Calculated properties

HSE predicts that Va(W)⁰ (site 2 of 3) in orthorhombic VW3N4 (Pmm2) (supercell size: 32 atoms, reference: pure elements) (remark: doubtful: it includes the strain energy of another functional's geometry) has a formation enthalpy of -2.71 eV.
HSE predicts that Va(Te)⁰ (5-fold site) in triclinic Sn2GeTe4 (P-1) (supercell size: 35 atoms, reference: pure elements) (remark: doubtful: it includes the strain energy of another functional's geometry) has a formation enthalpy of 0.69 eV.
HSEsol gives a substitutional vanadium impurity at the tantalum site (site 2 of 3) in rhombohedral Ta5Nb2C7 (R-3m) (doped with 6.67% vanadium) a density of states within about 0.4 eV of the Fermi energy of 0.275 states/eV per atom.
HSE gives Va(Sn)⁰ (site 1 of 2) in beta-LiSn (I4_1/amd) (calculated in a cell of 24 atoms) a density of states within about 0.4 eV of the Fermi energy of 0.277 states/eV per atom.
r²SCAN gives the (1 0 0) surface plane of tetragonal indium phosphate (I-4) (5.2 Å thick film) a conduction band minimum below the vacuum level of 4.79 eV.
HSE predicts that the (1 0 0) surface plane of tetragonal URh2Ge2 (P4/nmm) (6.2 Å thick film) (remark: not the ground state; doubtful: it includes the strain energy of another functional's geometry) has a specific surface energy of 1.54 J m-2.
rev-vdW-DF2 gives TaSe2 (P-6m2) a density of states within about 0.4 eV of the Fermi energy of 0.677 states/eV per atom.
GGA-PBEsol gives cubic MgLaNi4 (F-43m) a density of states within about 0.4 eV of the Fermi energy of 0.859 states/eV per atom.
HSE predicts that Va(Cu)⁰ in orthorhombic ordered Cs0.5Li0.5CuBr2 (I222) (supercell size: 32 atoms, reference: pure elements) (remark: doubtful: it includes the strain energy of another functional's geometry) has a formation enthalpy of 0.65 eV.
PET-OMAD-S (machine-learned potential) gives Se(As) (next to 4 Ga) in tetragonal ordered In0.5Ga0.5As0.5Sb0.5 (P-4m2) (1 out of 8) an energy of substitution of -0.33 eV.
HSE gives the (1 1 0) surface plane of half-Heusler MgPdSb (F-43m) (19.9 Å thick film) a computed band-gap energy of 0.00 eV.
GW (G0W0@HSE06) predicts that S(Se) (site 1 of 2) in orthorhombic cadmium selenide (Pmmn) (1 out of 12) has a computed largest energy gap near the Fermi level of 1.756 eV and a computed electronic gap between occupied and empty levels of 1.756 eV. In the lab, undoped CdSe (phase not stated) shows a band gap of 1.74 eV (bulk material).
BEEF-vdW gives Cu substituting for Cd (site 5 of 7) in Cd7Se6Te (R3m) (1 in 21) a computed largest energy gap near the Fermi level of 0.211 eV and a computed electronic gap between occupied and empty levels of 0.000 eV.
r2SCAN+rVV10 gives a neutral K vacancy in TlSe-type KInS2 (I4/mcm) (32-atom cell, from the pure elements) a formation enthalpy of 3.94 eV.
GGA-PBEsol gives RbCdSbBr6 (P312) a heat of formation of -1.10 eV per atom.
AM05 predicts that Cd(Ga) in orthorhombic CaMg5Ga2 (Immm) (1 out of 6) (remark: doubtful: it includes the strain energy of another functional's geometry) has an energy of substitution of 0.20 eV.